Calculated properties

| compound | space group | functional | result | experimental value |
|---|---|---|---|---|
| Ag2ZnGeSe4 | I-4 | r2SCAN+rVV10 | formation energy from the elements -0.4 eV atom⁻¹ | - |
| cesium selenide | #123 | rev-vdW-DF2 | density ρ 3.88 g/cm³; decomposition energy ΔEd (compound minus competing phases) 96 meV per atom | Cs2Se (phase not stated): density = 4.39 g/cm³ (pycnometric) |